Computed values

We ran PET-OMat-S (machine-learned potential) on rhombohedral AgCu$_{3}$Al (R3m, No. 160) and found that its formation energy from the elements is 0.0 eV/atom. When trigonal GeBi$_{2}$Sb$_{2}$Te$_{7}$ (P$\bar{3}$m1, No. 164) (+1.5% isotropic strain within the (0001) plane) is calculated with rev-vdW-DF2, the a-axis lattice constant is 4.413 Å, the unit-cell parameter c is 23.38 Å, the volumetric mass density is 6.855 g/cm^3, the average nearest-neighbor distance ⟨d$_{NN}$⟩ is 3.075 Å, the minimum distance from Sb to its nearest neighbors is 3.047 Å and the longest Sb–X distance (X = first-shell neighbor) is 3.214 Å. When tetragonal CoPtAl$_{2}$ (P4/mmm, No. 123) is calculated with DFT (PBEsol), the compression modulus is 194 GPa. Experiment gives unstrained HfSe2 (P-3m1) a density of 7.46 g/cm³. Experiment gives unstrained HfSe2 (octahedral coordination, P-3m1) a = 3.748, c = 6.159 Å. We ran PBE+D3(BJ) on 1T-HfSe$_{2}$ (-0.5% isotropic strain within the (0001) plane) and found that its a-axis lattice constant is 3.697 Å, its unit-cell parameter c is 6.078 Å, its volumetric mass density is 7.765 g/cm^3, its average nearest-neighbor distance ⟨d$_{NN}$⟩ is 2.665 Å, its minimum distance from Hf to its nearest neighbors is 2.665 Å and its longest Hf–X distance (X = first-shell neighbor) is 2.665 Å. When rhombohedral B$_{13}$C$_{2}$ (R$\bar{3}$m, No. 166) (+0.75% isotropic strain within the (10$\bar{1}$0) plane) is calculated with DFT (r2SCAN), the density of electronic states g(E) within roughly 0.4 eV on either side of the Fermi level is 0.201 states/eV per atom, the total energy per atom referenced to zero strain is 1.326 meV atom⁻¹ and the direction-averaged in-plane stress σ$_{ip}$ (positive for tension) is 4.017 GPa. When rhombohedral Gd$_{2}$PtAl$_{6}$Si$_{4}$ (R$\bar{3}$m, No. 166) is calculated with PBE+U, the highest spin magnetic moment among all atomic sites is 6.920 Bohr magnetons. We ran DFT (r2SCAN) on a 2D slab of ordered GeS$_{1.5}$Se$_{0.5}$ (lattice fixed to that of Sn$_{2}$S$_{3}$Se) (remark: doubtful) and found that its conduction-band effective mass is 0.37 m₀. When tetragonal InSnTe$_{2}$ (P4/mmm, No. 123) is calculated with vdW-DF-cx, the density of electronic states g(E) within roughly 0.2 eV on either side of the Fermi level is 0.418 states/eV per atom and the Fermi-surface average of v$_{F}$ is 5.941 10⁵ m/s. Experimentally, Al0.5In0.5N (alloy, wurtzite, P63mc) has an optical gap of 2.56 eV (film, sputtered on sapphire, degenerate n-type 10^20-10^21 cm-3, Burstein-Moss shifted). We ran WC on InAlN2 (P3m1) (+1.6% biaxial strain in the (0001) plane) and found that its calculated min. direct gap is 1.049 eV. We ran DFT (r2SCAN) on Ca2Cu2VO5 (Cmmm) and found that its net magnetic moment μ is 0.0 μB/atom. When trigonal TiSiC$_{2}$ (P3m1, No. 156) (ordered P3m1 structure with 12% unlike-atom pairs) is calculated with DFT (PBE), the E − E(P63mc ordering) is -77.34 meV atom⁻¹. We ran PBE+D3(BJ) on monoclinic ordered Cd$_{0.75}$Hg$_{0.25}$Te (Pm, No. 6) and found that its average volume per atom is 35 Å³ per atom. Experimentally, AuSn (B8_1, P63/mmc) at ambient pressure has a band gap of 0 eV (a metal, no gap). When delta-AuSn (P6$_{3}$/mmc, No. 194) (at 4 gigapascals) is calculated with revTPSS, the calculated energy band gap is 0.0 eV. We ran DFT (PBE) on Ru2PtCoAl2 (P4mm) and found that its density of electronic states g(E) within roughly 0.2 eV on either side of the Fermi level is 0.755 states/eV per atom, its DOS spin polarization near E$_{F}$ is 18.89 % and its highest spin magnetic moment among all atomic sites is 1.371 Bohr magnetons. We ran DFT (PBE) on orthorhombic Ti$_{2}$NbVSi$_{4}$ (Pmmm, No. 47) ((001) in-plane biaxial strain of +3%, no out-of-plane cell relaxation) and found that its average nearest-neighbor distance ⟨d$_{NN}$⟩ is 2.593 Å, its minimum distance from Si to its nearest neighbors is 2.557 Å and its longest Si–X distance (X = first-shell neighbor) is 2.995 Å. We ran HSEsol on a 2D slab of HfSeTe and found that its calculated energy band gap is 0.4 eV. We ran DFT-LDA on hexagonal RuPBr (P$\bar{6}$m2, No. 187) and found that its density of electronic states g(E) within roughly 0.2 eV on either side of the Fermi level is 1.017 states/eV per atom, its DOS spin polarization near E$_{F}$ is -16.62 % and its highest spin magnetic moment among all atomic sites is 1.437 Bohr magnetons. We ran PBE+D3(BJ) on tetragonal Al$_{3}$P$_{2}$As (I$\bar{4}$m2, No. 119) and found that its compression modulus is 83 GPa. When hexagonal TiCo (P$\bar{6}$m2, No. 187) is calculated with revPBE, the density of electronic states g(E) within roughly 0.2 eV on either side of the Fermi level is 1.351 states/eV per atom and the Fermi-surface average of v$_{F}$ is 2.237 10⁵ m/s. We ran DFT (r2SCAN) on a 2D slab of ordered W$_{0.5}$Mo$_{0.5}$S$_{2}$ (in-plane ε$_{xx}$ = ε$_{yy}$ = +2%) and found that its calculated energy band gap is 1.3 eV. When Mg3SSe2 (I-4m2) is calculated with SevenNet-0 (machine-learned potential) (remark: without LO-TO splitting), the ω$_{max}$(Γ) is 318 cm-1. We ran DFT (PBEsol) on tetragonal KLaTi$_{2}$Se$_{6}$ (P4/mmm, No. 123) (lattice fixed to that of KLaHf$_{2}$Se$_{6}$) and found that its average nearest-neighbor distance ⟨d$_{NN}$⟩ is 2.762 Å and its average nearest-neighbor distance at the 6-coordinate Ti site is 2.583 Å. We ran Stillinger-Weber (force field) on trigonal Cd$_{3}$Hg$_{3}$SSe$_{5}$ (P3m1, No. 156) and found that its arithmetic mean of the Voigt and Reuss shear moduli is 25.63 GPa, its Young's modulus E in the Hill approximation is 66.41 GPa, its elastic stiffness c11 is 90.17 GPa, its elastic stiffness c12 is 37.40 GPa, its elastic stiffness c13 is 34.26 GPa and its elastic stiffness c33 is 94.83 GPa. We ran rev-vdW-DF2 on Sr2TiSnO6 (I4/m) (remark: doubtful) and found that its orientationally averaged effective hole mass (harmonic average) is 1.784 m₀. We ran GW (G0W0 from PBE) on Al4P3As (Amm2) and found that its calculated min. direct gap is 2.146 eV. When trigonal Fe$_{2}$Ni (P$\bar{3}$m1, No. 164) ((10$\bar{1}$0) in-plane biaxial strain of +1.5%, no out-of-plane cell relaxation) is calculated with DFT (PBE), the net magnetic moment μ is 1.9 μB/atom. When monoclinic SiO$_{2}$ (C2/c, No. 15) (-0.8% uniaxial strain parallel to [001]) is calculated with BKS (force field) (remark: doubtful: it relaxed to a cell whose proportions differ from the given one's by over 8%), the total energy per atom referenced to zero strain is 0.208 meV atom⁻¹ and the uniaxial stress σ (positive in tension) is -0.639 GPa. We ran DFT-LDA on orthorhombic Pb$_{2}$Si (Imm2, No. 44) (-1.5% uniaxial strain parallel to [100]) and found that its density of electronic states g(E) within roughly 0.2 eV on either side of the Fermi level is 0.202 states/eV per atom, its total energy per atom referenced to zero strain is 0.860 meV atom⁻¹ and its uniaxial stress σ (positive in tension) is -0.480 GPa. When orthorhombic TiVSi$_{4}$ (Amm2, No. 38) is calculated with PET-MAD-S 1.6 (machine-learned potential), the average volume per atom is 13 Å³ per atom. When orthorhombic Au$_{2}$Pd$_{2}$SnSb (Pmm2, No. 25) is calculated with DFT (PBEsol), the formation energy from the elements is 0.0 eV/atom. When tetragonal Bi$_{2}$O$_{2}$Te (I4/mmm, No. 139) is calculated with CHGNet 0.3.0 (machine-learned potential), the arithmetic mean of the Voigt and Reuss shear moduli is 7.82 GPa, the Young's modulus E in the Hill approximation is 22.64 GPa, the elastic stiffness c11 is 100.3 GPa, the elastic stiffness c12 is 71.04 GPa, the elastic stiffness c13 is 54.04 GPa and the elastic stiffness c33 is 86.33 GPa. We ran DFT (r2SCAN) on Cu6ZnBi (Pmm2) (-1% biaxial strain in the (010) plane) and found that its a-axis lattice constant is 4.166 Å, its b lattice parameter is 5.854 Å, its unit-cell parameter c is 4.558 Å, its volumetric mass density is 9.795 g/cm^3, its average nearest-neighbor distance ⟨d$_{NN}$⟩ is 2.548 Å and its minimum distance from Cu to its nearest neighbors is 2.459 Å.